First-principles data

SiSn in P63mc was studied in DFT (PBEsol), where its atomic volume equals 26.9 Å³/atom.